DFT results

Within PBEsol ΔSCF on r²SCAN geometries, an Ag interstitial (Ag_i) in β-silicon nitride [P6_3/m] (charge +1, atom: Ag with 9 N at 2.39 to 2.82 Å and 5 Si at 2.75 to 3.08 Å, part of the defect) (remark: such values missed their lab check, which had only other elements) is found to have a core-level Ag 3d binding-energy shift (relative to Ag on Si's site at charge -3) of 4.20 eV.